Simulation summary

- gadolinium- and silicon-doped Pca2_1 ZrO₂ with the two dopants on 6.25% and 3.12% of the cation sites respectively and 1.56% of the O sites vacant for charge compensation, fully relaxed (zero stress), one Zr₂₉Gd₂SiO₆₃ SQS realization, single ferroelectric domain, Voigt axes 1 ∥ long lattice vector and 3 ∥ P counted from fluorite: r2SCAN+rVV10 (remark: functionals disagree widely) clamped-ion piezoelectric constant e33 0.59 C/m², internal-strain part of the piezoelectric constant e33 -1.38 C/m²
- calcium gold silicide (CaAu₂Si₂) (I4/mmm, no. 139), cell and coordinates from the r²SCAN meta-GGA: r2SCAN with spin–orbit coupling ballistic conductance per area (across the (001) plane) 0.522 ×10¹⁵ S/m², ballistic conductance per area (across the (100) plane) 0.480 ×10¹⁵ S/m², ballistic conductance per area (across the (110) plane) 0.469 ×10¹⁵ S/m², ballistic conductance per area (across the (101) plane) 0.487 ×10¹⁵ S/m², ballistic conductance per area (across the (111) plane) 0.471 ×10¹⁵ S/m²
- β-Si3N4(0001) with 6.0 NH2 and 6.0 NH per nm², etch step (*N)2(*NH)GeF + H2O(g) → (*N)2GeF(OH)···*NH2 (H2O adding across the Ge-N back bond (to *NH); Ge in place of the reacting Si atom), 1.50 nm² cell: r2SCAN+rVV10 (remark: this method missed its lab check on barriers) activation barrier (from the adsorbed state) 1.28 eV, transition-state energy (relative to the separated reactants) 0.79 eV, reverse barrier 0.68 eV
- Ti segregant at the Σ11 (332)[11̄0] STGB in fcc Cu, 1 solute atom per 1.20 nm²: DFT-r2SCAN (remark: only its sign was checked against measurements) Rice-Wang change in the work of separation per solute atom (negative if embrittling) (solute left where the cleavage finds it) 0.43 eV, change in the work of separation per area (solute left where the cleavage finds it) 0.06 J/m²
- F_Nb in Nb(110) (site depth 4.6 Å), F moves off-site on relaxation: r2SCAN+rVV10 on rescaled rev-vdW-DF2 geometries (remark: the same calculation in rev-vdW-DF2 missed its lab check on pure metals) substitution energy (F taken from gaseous HF minus ½ H2, Nb returned to solid Nb) 1.61 eV
- V_O with 2 added F near the a-HfO₂/a-In₃GaZn₂O₈ interface, in the amorphous In₃GaZn₂O₈, 0.5 Å away from interface 2: HISS (remark: one site in one model; shallow levels aren't counted) stable charge across the gap of amorphous In3GaZn2O8 0.00 e
- Zn at the Σ13 (431)[-111] symmetric tilt grain boundary in bcc Mo, substituting on the most compressed Mo site, one solute atom per 1.01 nm²: DFT-r2SCAN (remark: this method missed its lab check) segregation energy from a substitutional site in bulk Mo (negative if bound) -0.43 eV
- *SiH₂I → *SiHI + *H on t-WSi₂(112) (tetragonal phase, Si-terminated): rev-vdW-DF2 (remark: this method missed its lab check) activation barrier from the adsorbed reactant 0.46 eV
- 4H-silicon carbide, hydrogen at an interstitial site paired with hydrogen at an interstitial site, 4H polytype, charge -1, spin 1/2, about C1 symmetry, nucleus: C with 4 Si at 1.88 to 1.95 Å and 1 H at 2.10 Å, 2.1 Å from the atom with the most spin: PBEsol on HSE06 geometries (remark: this charge is never the stable one) isotropic ¹³C hyperfine coupling a 21.1 MHz, axial ¹³C hyperfine coupling b (A∥ = a + 2b) 3.80 MHz, net spin on the atom (in its Voronoi cell) 0.037 electrons
- reaction CH₃CH₂OH* + F* → CH₃CH₂O* + HF* on the W(110) surface: r2SCAN+rVV10//rev-vdW-DF2 (remark: the same calculation in rev-vdW-DF2 missed its lab check; a lower minimum lies just before the saddle) activation barrier from the separately adsorbed reactants 0.39 eV
- free-standing pristine h-BN monolayer with one Ru adatom: RPBE on r2SCAN+rVV10 geometries (remark: the same calculation in r2SCAN+rVV10 missed its lab check) binding energy (at its deepest site, against the free atom, positive if bound) 0.34 eV
- NiAl (nickel monoaluminide) (Pm3̄m, no. 221), crystal surface cut parallel to the (2 2 1̄) plane, vicinal of (110), no reconstruction, 2nd-lowest-energy step termination at mid-range μ in PBEsol, lowest CN = 7 (Ni), Al step excess of −0.5 atoms per period over bulk and terrace contributions: DFT-PBEsol (remark: not checked against measurements) work function 4.7 eV
- alpha-Al2O3 (R-3c), Ca on Al's site, net spin 1 μB at charge 0 and 0 μB at charge -1: HISS (remark: such values missed their lab check) vertical emission energy if radiative (electron capture at charge 0) 6.14 eV, vertical photoionization energy (electron release from charge -1) 9.43 eV, vertical photoionization energy (hole release from charge 0) 3.31 eV
- BN (F-43m), interstitial Si: DFT-r2SCAN distance from the Si atom to its nearest neighbour, N (charge +4) 1.63 Å
- gas-phase EI fragmentation pathway WOCl₄(AsH₃) + e⁻ → WOCl₃(AsH₃) + Cl⁺ + 2e⁻: PBE0-D3(BJ)//ωB97X-D3(BJ) (remark: not checked against measurements) thermochemical threshold energy at 0 K 15.55 eV
- atomic Ru adsorbed on Ru(0001) precovered with 15.7 Si per nm², 1.02 nm² cell: r2SCAN+rVV10//rev-vdW-DF2 (remark: the same calculation in rev-vdW-DF2 missed its lab check on clean surfaces; the layer is metastable) formation energy (against Ru(s)) 0.00 eV, change in adsorption energy from the clean surface (positive if weaker) -1.37 eV